HSE06 ΔSCF predicts that an O atom (bonded to 2 Si at 1.63 to 1.64 Å with an angle of 129°; 2.7 Å from the defect's centre; 0.5 Å into the amorphous SiO2 from the interface) at N on C's site with added H (charge 0; 2.1 Å into the 4H-SiC from the interface) in a stack of SiO2/4H-SiC(11-20) interface (remark: atoms' shifts narrowly missed their lab check; one small model of the interface) has a core-level shift (CLS) of O 1s from its mean binding energy inside the pristine (defect-free) amorphous SiO2 of -0.56 eV. rev-vdW-DF2//r2SCAN+rVV10 predicts that the reaction GeH3Cl(g) → GeH3* + Cl* (dissociative adsorption; the two halves go to facing atoms of two dimer rows) at whichever two nearby dimer atoms give the lowest path (bare Si and bare Si) on 2×1 reconstruction of the clean Si(001) surface (2.36 nm² cell) (remark: r2SCAN+rVV10 missed its lab check on barriers; a state with two lone dangling bonds may have a lower, spin-polarized form; the saddle may be that of another motion) has an energy barrier measured from the adsorbed state of 0.10 eV and an overall barrier height, largest energy difference between any state and a later, higher one of 0.10 eV. DD-PBE0 on HSE06 geometries predicts that the (Cl_O + Nb_Zr) complex in m-ZrO2 (charge -1, spin 1/2, on the O site with 3 Zr at a mean 2.09 Å, about C1 symmetry, nucleus: Zr with 6 O at 2.03 to 2.26 Å and 1 Cl at 2.61 Å, 3.62 Å from the atom with the most spin) (remark: hardly checked against measurements for such a metal; the isotropic part is numerically unsure by about 3 MHz; the isotropic part lacks core polarization) has a ⁹¹Zr isotropic hyperfine coupling constant of -11.6 MHz. r2SCAN+rVV10 gives a shorted metal-ferroelectric-metal structure of Pca2_1 Hf0.5Zr0.5O2(001) with Ta-terminated TaN(111) as top and bottom electrodes (8 cation planes thick, ordered alloy, rock-salt TaN strained to fit the film, abrupt single-domain model, polarization counted from cubic fluorite, with 1 O removed for each outermost cation at its top interface, polarized away from the top interface) (remark: not checked against measurements; an electrode reconstructed in the reference capacitor; includes any change in the interface's reconstruction) an uncorrected ΔE_red (stoichiometric → reduced interface, vs. O2 at 0 K) of 5.16 eV per O removed. r2SCAN+rVV10//rev-vdW-DF2 predicts that the reaction Si3H8* → SiH3SiH2* + SiH3* on Si-terminated MnP-type RhSi(011) (axes b < a < c) precovered with 12.6 Si per nm² (1.58 nm² cell) (remark: not checked against measurements; the search may have missed a lower arrangement of the layer) has a surface reaction energy ΔE, each adsorbate in its own cell of -1.20 eV. rev-vdW-DF2//r2SCAN+rVV10 gives the reaction Sc* + 3 F* + en(g) → Sc vacancy + ScF3(en)(g) (en = ethylenediamine) at a top Sc atom (originally bonded to 5 F) on ScF3(100) at its fivefold site (1.62 nm² cell) (remark: not checked against measurements; includes a rearrangement of the surface; the vacancy's form may be peculiar to r2SCAN+rVV10) an overall reaction energy per atom removed of 3.02 eV. RPBE//rev-vdW-DF2 gives the dissociation of adsorbed CH3CH(CH3)NC(CH3)N into adsorbed CH3C(CH3)NC(CH3)N and H on Al/Ni-terminated NiAl(110) with 12.8 preadsorbed Al atoms per nm² (0.94 nm² cell) (remark: the surface itself rearranges) an ETS − EIS, with the adsorbed reactant as initial state of 1.67 eV, an Ea of the reverse step, with the products adsorbed apart as the reference of 0.27 eV and a difference in gas-referenced transition-state energy between the covered and clean surfaces (covered − clean) of -0.81 eV. DFT-HSE06 gives the (W_Hf + Vac_Zr) complex in HfZrO4 (Pc, no. 7) (polar orthorhombic phase, Hf and Zr in alternate (001) planes, charge -3, spin 1/2, about C1 symmetry, nucleus: Zr with 7 O at 2.04 to 2.25 Å, 3.47 Å from the atom with the most spin) (remark: not checked against measurements) a quadrupole interaction constant eQV_zz/h for zirconium-91 of 17.2 MHz and an electric field gradient asymmetry parameter of 0.74. r2SCAN+rVV10 predicts that the Ag_6 cluster on α-cristobalite SiO2(101) (2.4 OSiMe3/nm², 2.4 OH/nm²) (lowest flat-lying form) (remark: a lower flat form between the capping groups may have been missed; the flat form isn't level) has a shortest Ag-Ag internuclear distance in the cluster of 2.65 Å, a d_min to surface H of 2.46 Å, a net Bader charge of the cluster of 0.07 e, a net Hirshfeld spin moment of the cluster of 0.0 μB and a cluster–support adhesion energy, E_adh (gas-phase cluster fixed in the adsorbed geometry as reference, positive for binding) of 0.84 eV. B3LYP-D4/C-PCM predicts that OH⁻-mediated Si–O bond scission in the SiO2 model cluster Si(OSiH3)F2-OSiH3 in water (no further explicit waters, etchant at 1 mol/L, associative path) (remark: this method missed its lab check; with so few waters the barrier may be far off) has a free energy rise between the two structures that determine the ωB97M-V barrier (25 °C) of 68.7 kJ/mol. transition-state theory with Eckart tunneling on ωB97M-V//ωB97X-D3(BJ) predicts that the gas-phase protolysis Hf(CH3O)2(NH2)2 + NH3 → Hf(CH3O)(NH2)3 + CH3OH (remark: this method missed its lab check on rates) has a log10 of the reaction efficiency k/k_coll at 100 °C in the high-pressure limit of -9.9, a log10 of the reaction efficiency k/k_coll at 200 °C in the high-pressure limit of -8.1, a log10 of the reaction efficiency k/k_coll at 300 °C in the high-pressure limit of -7.4 and a log10 of the reaction efficiency k/k_coll at 400 °C in the high-pressure limit of -6.9. optB86b-vdW on r2SCAN geometries gives Nb solute in HfC (Fm-3m, no. 225) (rich limits set by the pure elements or spontaneous vacancies, ignoring other compounds) (remark: the same calculation in r2SCAN missed its lab check) an equilibrium activation energy Q for diffusion via Hf vacancies in the Hf-rich limit, measured from its lowest-energy site of 14.28 eV and an equilibrium activation energy Q for diffusion via Hf vacancies in the C-rich limit, measured from its lowest-energy site of 12.86 eV. r2SCAN + T-matrix and Boltzmann transport predicts that the Co_Al defect in wurtzite AlN (P63mc, no. 186) (charge +2, no free-carrier scattering, 1e20 defects/cm³, averaged over directions) (remark: this method missed its lab check on dopants that give free carriers; the defect's scattering is probably a little low) has a κph at 300 K for a 20 nm phonon-boundary scattering length of 27.6 W/mK, a κph at 300 K for a 100 nm phonon-boundary scattering length of 56.8 W/mK and a κph at 300 K for a 1000 nm phonon-boundary scattering length of 104 W/mK. DFT-r2SCAN predicts that Na on Cu's site in amorphous Cu50Zr50 (mean over sites) (remark: a learned potential made the glass) has a QTAIM charge of Na of 0.69 e, a Na Bader volume of 8.1 Å^3, a magnetic moment per Na atom of 0 μB and a shortest interatomic distance from Na of 2.63 Å. PBEsol on HSE06 geometries predicts that the (Sc_Ga + N_i) complex in α-GaN (charge 0, spin 1/2, about C1 symmetry, nucleus: N with 1 N at 1.34 Å, 2 Ga at 1.92 to 1.95 Å and 1 Sc at 2.16 Å, part of the defect, 1.34 Å from the atom with the most spin) has an isotropic part of the nitrogen-14 hyperfine tensor of 3.61 MHz, a ¹⁴N dipolar HFCC A_dip (A∥ = A_iso + 2A_dip) of 12.1 MHz, a ¹⁴N quadrupole coupling constant e²qQ/h of -3.62 MHz and a local spin population from Voronoi analysis of 0.220 electrons. LAK on r2SCAN geometries gives an O atom (bonded to 1 In and 3 Zn; 3.19 Å from the defect) at an O vacancy (charge +2; the missing O was bonded to 1 In and 3 Zn; nearest metals Zn at 2.2 Å, Zn at 2.2 Å, In at 2.6 Å, Zn at 2.6 Å and Zn at 3.5 Å) in In-Zn-O in the amorphous phase (In:Zn at. ratio 1:3) (remark: such values missed their lab check; a learned potential made the glass) a ¹⁷O quadrupolar coupling constant C_Q of -3.36 MHz. LAK on r2SCAN geometries predicts that an In atom (bonded to 5 O at 2.06 to 2.28 Å) in amorphous In-Ga-Zn-O (In:Ga:Zn = 10:1:1) (defect-free, quenched sample 6) (remark: such values missed their lab check, which had only other elements; a learned potential made the glass) has a ¹¹⁵In nuclear quadrupole coupling constant (C_Q) of 176 MHz. DFT-r2SCAN gives an O atom (bonded to 3 In; 3.85 Å from the defect) at interstitial H (charge -1; as a hydroxyl; nearest metals Ga at 2.4 Å, In at 2.6 Å, Ga at 2.8 Å, In at 3.0 Å and In at 3.1 Å) in amorphous In-Ga oxide (In:Ga = 2:1) (remark: such values missed their lab check; a learned potential made the glass; metals trap two of the electrons, and in HSE06 such forms are almost never as stable as charge +1) a ¹⁷O quadrupolar coupling constant C_Q of 5.49 MHz and a quadrupolar asymmetry parameter ηQ of 0.23. transition-state theory on RPBE predicts that Mn adatom at a close-packed Ni(100) step (remark: the same calculation in r2SCAN+rVV10 missed its lab check on barriers) has a Γ_hop per path for step descent at 25 °C of 0.094 s⁻¹, a Γ_hop per path for step descent at 100 °C of 51 s⁻¹, a Γ_hop per path for step descent at 250 °C of 66000 s⁻¹ and a Γ_hop per path for step descent at 400 °C of 3.5e+06 s⁻¹. PBEsol ΔSCF on r2SCAN+rVV10 geometries gives a surface Hf atom (bonded to 7 O and F; 5.5 Å below the adsorbate-free surface's top heavy atom) beside intact adsorbed AlEt3 on HfO2(-111) (monoclinic, fluorinated, F coverage 18.3 nm⁻²) (coverage 0.76 per nm²) (remark: its lab check passed, but had no case like this; the surface is metastable, as it has a lower form; partly dissociated, with a bond stretched by over 18%; a bond of the surface opens; less sure for a transition metal in a compound) a Hf 4f7/2 relative binding energy (substrate line set to zero) of 0.04 eV. B3LYP-D4/C-PCM predicts that the fifth intermediate in the aqueous cleavage of the Si-N bond of Si(NH2)2(OH)-N(SiH3)2 (a cluster model of silicon nitride) by HF with HCl (3 further explicit waters, etchant at 1 mol/L, its parts already together, associative path; at this point: adduct) has a distance between the central Si and the leaving N of 2.002 Å, a silicon–fluorine distance in the new bond of 1.710 Å and an angle between the newly formed bond and the leaving-group bond of 88 °. LAK on r2SCAN geometries predicts that an O atom (bonded to 1 In and 3 Zn; 3.91 Å from the defect) at an O vacancy (charge 0; the missing O was bonded to 2 In and 2 Zn; nearest metals In at 1.7 Å, Zn at 1.9 Å, Zn at 2.1 Å, In at 2.9 Å and Zn at 3.2 Å) in In-Zn-O in the amorphous phase (In:Zn at. ratio 1:5) (remark: such values missed their lab check; a learned potential made the glass; it may ionize in a larger cell) has a ¹⁷O quadrupolar coupling constant C_Q of 1.45 MHz. DFT-r2SCAN predicts that Al3Sc (Pm-3m, no. 221) (L12 structure, in tension along [221], other stresses relaxed) has a ΔV/V0 at 1% tensile strain of 0.7 %, a ΔV/V0 at 2.5% tensile strain of 1.8 %, a ΔV/V0 at 5% tensile strain of 3.5 %, a ΔV/V0 at 7.5% tensile strain of 5.1 %, a ΔV/V0 at 10% tensile strain of 6.4 % and a ΔV/V0 at 12.5% tensile strain of 7.7 %. optB88-vdW//rev-vdW-DF2 predicts that the reaction MoO2(acac)2* → MoO2(CH3C(O)CC(CH3)O)(acac)* + H* on Mo(110) precovered with 5.7 CH3 per nm² (1.75 nm² cell, acac: acetylacetonate) (remark: the same calculation in rev-vdW-DF2 missed its lab check on clean surfaces' barriers) has an ETS − EIS, with the adsorbed reactant as initial state of 0.73 eV, a TS energy vs. gas-phase reactant of -3.43 eV and a difference in gas-referenced transition-state energy between the covered and clean surfaces (covered − clean) of 1.85 eV.